Computed values

C1 Ge3 La5 (P6_3/mcm), (11-21) surface
functional: DFT-r2SCAN
γ_surf: 0.85 J/m^2

Hf1 N5 Y4 (C2/m), dilute O impurity
functional: DFT-r2SCAN
solution energy of O on the N site: -6.47 eV
ΔH_sol(O on N site) at saturation: 0.12 eV
relaxation volume of O on the N site: -1.7 Å³

Ge1 Mg38 O40 (P1)
functional: DFT-HSE06
density: 3.67 g/cm³
E_hull (compound itself excluded from the hull): 20 meV/atom

Ta3W8N16 (P-3m1), (0001) surface
functional: DFT-r2SCAN
γ_surf: 0.05 J/m^2